First-principles data

| crystal | system | theory | remark | electric quadrupole coupling constant C_Q of the O-17 nucleus [MHz] |
|---|---|---|---|---|
| low-density amorphous structure of InGaZnO4 at 5.53 grams per cubic centimetre | O atom (bonded to 1 In, 1 Ga and 2 Zn at 1.85 to 2.18 Å), defect-free, quenched sample 8 | LAK on r²SCAN geometries | such values missed their lab check; a learned potential made the glass | 2.10 |